First-principles data

With transition-state theory with Eckart tunneling on ωB97M-V//ωB97X-D3(BJ), we obtain for the gas-phase abstraction Cu(hfac)(vtms) + H → Cu(Si(CH2)(CH3)2(CHCH2))(hfac) + H2 (hfac: hexafluoroacetylacetonate, vtms: vinyltrimethylsilane, SiC5H12) (remark: not checked against measurements) a log10 of the reaction efficiency k/k$_{coll}$ at 100 °C in the high-pressure limit of -7.1, a log10 of the reaction efficiency k/k$_{coll}$ at 200 °C in the high-pressure limit of -6.1, a log10 of the reaction efficiency k/k$_{coll}$ at 300 °C in the high-pressure limit of -5.5 and a log10 of the reaction efficiency k/k$_{coll}$ at 400 °C in the high-pressure limit of -5.0.
With r2SCAN on HSE06 geometries, we obtain for the Mg$_{\mathrm{Al}}$-Hf$_{\mathrm{Al}}$ complex in sapphire (Al$_{2}$O$_{3}$) (charge +1, spin 1/2, about C1 symmetry, nucleus: Hf with 6 O at 1.97 to 2.14 Å, part of the defect, 4.34 Å from the atom with the most spin) a site spin magnetisation (Voronoi-cell integration) of 0.000 electrons.
With r2SCAN+rVV10, we obtain for the reaction H(g) → H(surface) on 11.2 H/nm² adsorbed on the initially bare 4H-SiC (11$\bar{2}$0) surface (lateral cell area of 1.07 nm²) (remark: this method missed its lab check on metals) a ΔE$_{r}$ averaged over coverage from 0 to this value of -3.63 eV.
With r2SCAN+rVV10, we obtain for the band of the C-C stretch of CH3 bonded to C (mixed with the symmetric N-C stretch of CH2 bonded to C and N; rock of CH3 bonded to C; the 2nd highest in wavenumber of 3 such; one mode per cell) at the reacting site after the step O-H* + SiMe3(NEt2) → O-SiMe2(NEt2)* + CH4 on α-cristobalite SiO2(101) with 4.9 single silanols per nm² (1.6 nm² cell) (remark: such values missed their lab check in r2SCAN+rVV10; the product may have lower forms) a ν̃_harm of 1020 cm-1.
Calculations on P$_{\mathrm{S}}$ in zinc-blende ZnS (space group F$\bar{4}$3m) (charge +3, C1 symmetry, local vibrational mode: the highest of 4 found about its light atoms, mainly a stretch of S-P) with DFT (r2SCAN) (remark: the defect has a further local mode, which wasn't calculated; the cell may be too small) yield a fractional contribution of the defect's phosphorus atom to the kinetic energy of the mode of 0.60, a fraction of the mode's kinetic energy on one S atom 2.17 Å from the defect P atom of 0.33, a squared amplitude of the normalized mass-weighted eigenvector on a Zn atom 2.34 Å from the defect P of 0.04 and a displacement angle θ relative to ⟨100⟩ (defect P) of 26 °.
Calculations on an O vacancy holding one H (charge 0; as H on metal; the missing O was bonded to 2 In, 1 Ga and 1 Zn; nearest metals In at 2.1 Å, Zn at 2.2 Å, In at 2.3 Å, Ga at 3.2 Å and Ga at 3.4 Å) in amorphous InGaZnO4 (cooled at 270 K/ps) with HSE06 on r2SCAN geometries (remark: not checked against measurements; a learned potential made the glass; it may ionize in a larger cell; this form is never the stable one in HSE06) yield an rms width of the whole ESR spectrum from In, Ga and H hyperfine coupling of 755.6 mT, a standard deviation of the complete electron paramagnetic resonance line shape from hyperfine coupling to all indium, gallium and hydrogen nuclei but the single largest contributor of 21.3 mT and a spin PR (fraction of the ~170-atom supercell) of 0.023.
With RPBE//rev-vdW-DF2, we obtain for CH$_{2}$C(O)CHC(CH)O adsorbed on the Ir(100) surface (remark: the same calculation in rev-vdW-DF2 missed its lab check) an E$_{form}$ (ref. CH$_{4}$(g), H$_{2}$O(g), H$_{2}$(g)) of 7.01 eV.
Calculations on an ordered monolayer of the thiol C8H18S (R-SH → RS* + ½ H2, R = octyl) on bare Cu(110) surface (4.46 molecules/nm², 2 per cell) with optB88-vdW on rev-vdW-DF2 geometries (remark: not checked against measurements; noisy by about 0.05 eV) yield a work function Φ of the uncoated substrate of 4.74 eV.